Formula  Case  Functional  Remark  Pseudocubic short-axis length [Å]  Intermediate edge length of the pseudocubic cell [Å]  Maximum pseudocubic lattice parameter [Å]
tetragonal (P42/nmc) Hf0.5Zr0.5O2 with Al on 12.5% of the cation sites and Mo on 6.25% of the cation sites  stress-free, one quasi-random Hf13Zr13Al4Mo2O64 cell  HSE06  not checked against measurements; the tetragonal cell is distorted, and is tetragonal only on average  5.025  5.045  5.234